| Crystal | Symmetry | Case | Method | Remark | Result | measured |
|---|---|---|---|---|---|---|
| greenockite (CdS) | - | iodine substitutional on sulfur | DD-RSH-CAM + a hydrogenic model with r²SCAN's band mass | this method missed its lab check | donor level (+/0) above Ev 2.78 eV; donor level (+/0) below Ec 0.03 eV | CdS (P63mc): defect level below the conduction band = 32.1 meV (for I, donor), defect level below the conduction band = 0.03 eV (for I, donor, on S site) |
| zinc-blende AlP | F-43m, no. 216 | tellurium substitutional on phosphorus | DD-RSH-CAM + a hydrogenic model with r²SCAN's band mass | this method missed its lab check | donor level (+/0) above Ev 2.44 eV; donor level (+/0) below Ec 0.05 eV | - |
| InAl3P4 | P-43m, no. 215 | bromine substitutional on phosphorus, ordered alloy | r²SCAN with HSE06 band edges | the host's gap may be too narrow | transition level (2+/0) above Ev 1.98 eV; transition level (2+/0) below Ec 0.43 eV | - |
| bromellite (BeO) | - | boron–boron defect pair (B_Be–B_Be), lowest formation energy configuration for each q | DD-r²SCAN | the pair may not be bound; its two charges lie on unlike sites or axes; not checked against measurements | transition level (2+/0) above Ev 7.37 eV; d(ET − EV)/dp, +2/0 level 18 meV/GPa; rate of change with pressure of EC − ET for the (+2/0) level 32 meV/GPa | - |
| rutile SnO2 | P42/mnm | Cd on Sn's site, in its lowest form at each charge | HSE06 hybrid DFT | not checked against measurements | acceptor level (0/-) above Ev 0.94 eV; d(ET − EV)/dp, 0/-1 level 19 meV/GPa; rate of change with pressure of EC − ET for the (0/-1) level 36 meV/GPa | - |
| HfZrO4 | Pc, no. 7 | lanthanum–nitrogen defect pair (La_Zr–N_O), alloy with ordered site occupancies, energetically preferred defect structure taken separately for each charge | r2SCAN meta-GGA | its two charges lie on unlike sites or axes; not checked against measurements | double donor level (2+/+) above Ev 0.90 eV; d(ET − EV)/dp, +2/+1 level -6 meV/GPa; rate of change with pressure of EC − ET for the (+2/+1) level 19 meV/GPa | - |
| c-Si | - | germanium–nitrogen defect pair (Ge_Si–N_Si), N↑ − N↓ equivalent to 1 μB at q = 0 and 0 μB at q = -1 | r2SCAN meta-GGA | this method missed its lab check | acceptor level (0/-) above Ev 0.63 eV; acceptor level (0/-) below Ec 0.14 eV | - |
| alpha-Al2O3 | - | mercury substitutional on aluminum, N↑ − N↓ equivalent to 1 μB at q = 0 and 0 μB at q = -1 | DD-r²SCAN | - | acceptor level (0/-) above Ev 2.65 eV; acceptor level (0/-) below Ec 7.50 eV | - |
| wurtzite GaN | P63mc, no. 186 | cadmium–zinc defect pair (Cd_Ga–Zn_Ga), overall spin moment 1 μB when the defect charge is -1, 0 μB when it is -2, metastable arrangement when it is -2 | r2SCAN meta-GGA | the pair isn't bound at some charges; this method missed its lab check | double acceptor level (-/2-) above Ev 0.94 eV; double acceptor level (-/2-) below Ec 1.42 eV | - |
| Rh-for-Pt substitution with an adjacent Se vacancy in isolated monolayer 1T-PtSe2 | - | - | r²SCAN+rVV10 + spin-orbit coupling | such values missed their lab check | donor level (+/0) above Ev -0.14 eV; donor level (+/0) below Ec 1.53 eV; ε(+1/0) vs. vacuum -5.89 eV; acceptor level (0/-) above Ev 0.79 eV; acceptor level (0/-) below Ec 0.61 eV; ε(0/-1) vs. vacuum -4.97 eV | - |
| zinc-blende ZnS | - | interstitial iron | r²SCAN with HSE06 band edges | a lower state may be missing; less sure for a partly filled d or f shell; the host's gap may be too narrow | double donor level (2+/+) above Ev 1.30 eV; double donor level (2+/+) below Ec 2.07 eV; donor level (+/0) above Ev 2.73 eV; donor level (+/0) below Ec 0.64 eV | - |
| C | Fd-3m | Sc on C's site, net spin 1 μB at charge 0 and 0 μB at charge -1 | HISS | this method missed its lab check | acceptor level (0/-) above Ev 2.31 eV; acceptor level (0/-) below Ec 3.71 eV | - |
| zinc-blende CdTe | F-43m, no. 216 | gadolinium substitutional on cadmium | HSE06 + a hydrogenic model with r²SCAN's band mass | spin-orbit coupling matters here, and is left out; this method missed its lab check; 4f levels left out | donor level (+/0) above Ev 1.56 eV; donor level (+/0) below Ec 0.01 eV | - |
| MgZnO2 | Pmc21, no. 26 | interstitial tantalum, ordered alloy | r²SCAN with HSE06 band edges | a lower state may be missing; spin-orbit coupling matters here, and is left out; less sure for a partly filled d or f shell; an unsure finite-size correction; the host's gap may be too narrow | transition level (3+/+) above Ev 3.18 eV; transition level (3+/+) below Ec 0.69 eV | - |
| zinc-blende ZnSe | - | tin substitutional on zinc, N↑ − N↓ equivalent to 0 μB at q = +2 and 1 μB at q = +1 | HISS | this method missed its lab check | double donor level (2+/+) above Ev 1.53 eV; double donor level (2+/+) below Ec 1.33 eV | - |
| A-type La2O3 | - | tin substitutional on lanthanum, overall spin moment 0 μB when the defect charge is +1, 1 μB when it is 0, metastable arrangement when it is 0 | r2SCAN meta-GGA | one charge is never the lowest (negative U); this method missed its lab check | donor level (+/0) above Ev 2.73 eV; donor level (+/0) below Ec 1.49 eV | - |